At the PET-OMAD-S+D3(BJ) (machine-learned potential) level, Ir2Te3 in Pbcn shows a bulk modulus K of 147 GPa.